Within DFT-r2SCAN, AgSb2O6 [C2/m] is found to have a ρ of 6.43 g/cc, an E_compound − E_competing phases of 27 meV per atom and a cohesive energy per atom of 3.96 eV/atom.

Within r2SCAN+U, FeRh2O4 [I41/amd] is found to have a ρ of 6.86 g/cc and an E_compound − E_competing phases of 45 meV per atom.

Within DFT-r2SCAN, La3O3(O2)2 [P21/m] is found to have a ρ of 5.89 g/cc, an E_compound − E_competing phases of 57 meV per atom and a cohesive energy per atom of 5.94 eV/atom.

Li2Mg2Hg3Al2S9 [Cm] was studied in r2SCAN+rVV10, where its ρ equals 4.21 g/cc, its E_compound − E_competing phases equals 45 meV per atom and its cohesive energy per atom equals 3.53 eV/atom.

Sc2Zr3N4 [P-3m1] was studied in DFT-r2SCAN, where its ρ equals 5.89 g/cc, its E_compound − E_competing phases equals 36 meV per atom, its cohesive energy per atom equals 6.77 eV/atom and its density of states at the Fermi level equals 0.22 per eV per atom.

Within DFT-r2SCAN, ordered Cu3Se1.5S0.5 [Cmm2] is found to have a ρ of 6.43 g/cc, an E_compound − E_competing phases of 3 meV per atom, a cohesive energy per atom of 3.60 eV/atom and a density of states at the Fermi level of 0.77 per eV per atom.

Bi3Sb2Se2 [R-3m] was studied in r2SCAN+D4, where its ρ equals 8.02 g/cc.

Li2MgHf2N4 [Pm] was studied in DFT-r2SCAN, where its ρ equals 7.43 g/cc, its E_compound − E_competing phases equals 105 meV per atom and its cohesive energy per atom equals 5.50 eV/atom.

Si4O7S2 [C2] was studied in DFT-r2SCAN, where its ρ equals 2.24 g/cc and its E_compound − E_competing phases equals 55 meV per atom.

Within r2SCAN+rVV10, ordered CuGa0.75Al0.25Te2 [P-4] is found to have a ρ of 5.82 g/cc, an E_compound − E_competing phases of 0 meV per atom and a cohesive energy per atom of 3.43 eV/atom.

Zn2P2Se6 [C2/c] was studied in r2SCAN+U+rVV10, where its ρ equals 4.36 g/cc and its E_compound − E_competing phases equals 41 meV per atom.

GdCu18In9Ga8O36 [P-3m1] was studied in r2SCANh, where its ρ equals 6.42 g/cc and its E_compound − E_competing phases equals 64 meV per atom.

Cs3TlMo2(SO4)6 [P-3] was studied in r2SCAN+U, where its ρ equals 3.93 g/cc and its E_compound − E_competing phases equals 2 meV per atom.

Within DFT-r2SCAN, Nb3Pd [Pm-3n] is found to have a ρ of 9.23 g/cc, an E_compound − E_competing phases of 25 meV per atom, a cohesive energy per atom of 6.01 eV/atom and a density of states at the Fermi level of 1.04 per eV per atom.

BaTaSe3 [P63/mmc] was studied in DFT-r2SCAN, where its ρ equals 6.91 g/cc, its E_compound − E_competing phases equals 4 meV per atom, its cohesive energy per atom equals 5.04 eV/atom and its density of states at the Fermi level equals 0.26 per eV per atom.

Ra3Ta4O12 [Im-3m] was studied in DFT-r2SCAN, where its ρ equals 9.74 g/cc, its cohesive energy per atom equals 6.80 eV/atom and its density of states at the Fermi level equals 0.186 per eV per atom.

Within DFT-PBEsol, Sc7SnN7 [P4/mmm] is found to have a ρ of 4.82 g/cc, an E_compound − E_competing phases of 78 meV per atom and a density of states at the Fermi level of 0.10 per eV per atom.

Within DFT-r2SCAN, LiCu3Cd6Ga4S14 [C2] is found to have a ρ of 4.39 g/cc, an E_compound − E_competing phases of 60 meV per atom and a cohesive energy per atom of 3.34 eV/atom.

Within r2SCAN+rVV10, MgGa2Se4 [P-3m1] is found to have a ρ of 4.74 g/cc and a cohesive energy per atom of 3.59 eV/atom.

LiNi16Si24Te8 [P-3m1] was studied in DFT-r2SCAN, where its ρ equals 5.59 g/cc, its E_compound − E_competing phases equals 70 meV per atom, its cohesive energy per atom equals 4.52 eV/atom and its density of states at the Fermi level equals 0.45 per eV per atom.

Within r2SCAN0, Ba7Ca16HgBr48 [P3] is found to have a ρ of 3.60 g/cc and an E_compound − E_competing phases of 29 meV per atom.

Within DFT-r2SCAN, Zn5BeGa2Al10O24 [C2] is found to have a ρ of 4.77 g/cc, an E_compound − E_competing phases of 21 meV per atom and a cohesive energy per atom of 5.66 eV/atom.

Within DFT-PBEsol, Pd3Bi2S2 [I213] is found to have a ρ of 9.34 g/cc and a density of states at the Fermi level of 0.22 per eV per atom.

SrV2As2O8 [P4bm] was studied in r2SCAN+U, where its ρ equals 4.39 g/cc and its E_compound − E_competing phases equals 71 meV per atom.